Computed values

a-InGaZnO$_4$ obtained at a quenching rate of 3 K ps⁻¹, O atom (of a hydroxyl; neighbours In at 2.19 Å (which has 6 O), In at 2.20 Å (5 O), In at 2.29 Å (5 O); H at 0.997 Å; 1.0 Å from the defect) at interstitial H (charge +1; as a hydroxyl; nearest metals In at 2.5 Å, In at 2.7 Å, In at 2.7 Å, Zn at 2.7 Å and Ga at 2.7 Å) by r²SCAN ΔSCF (remark: a learned potential made the glass; without the cell's charged background, about 0.2 eV higher per unit of positive charge) => O 1s chemical shift in binding energy, referenced to the average of all O sites in the defect-free film 1.60 eV